First-principles data

| Compound | Space group | Functional | Remark | Formation energy per atom [eV per atom] |
|---|---|---|---|---|
| NaCuHgSnTe4 | I-4, No. 82 | PBEsol | - | -0.23 |
| Fe2Rh3Ge | P-3m1 | MS1 | doubtful: it includes the strain energy of another functional's geometry | -0.35 |
| CdMn2GeO6 | R3, No. 146 | PBEsol | - | -1.60 |
| Ga5NAs2Sb2 | R3m, No. 160 | PBEsol | - | -0.02 |
| Mg3CdZn3O7 | R3m | WC | doubtful: it includes the strain energy of another functional's geometry | -1.92 |
| Ta4Os | I4/m, No. 87 | HSE06 | - | -0.33 |
| RhIn2 | Fm-3m, No. 225 | PBEsol | - | -0.31 |
| Mg7S5Se2 | R-3m, No. 166 | PBEsol | - | -1.42 |
| In3O | P6_322, No. 182 | PBEsol | - | -0.41 |
| SrCd2Bi2 | P-3m1, No. 164 | PBEsol | - | -0.38 |
| SnGeSeTe3 | Cmc2_1, No. 36 | r²SCAN+D3(BJ) | - | -0.13 |
| Sr2PdAl | R3m, No. 160 | PBEsol | - | -0.46 |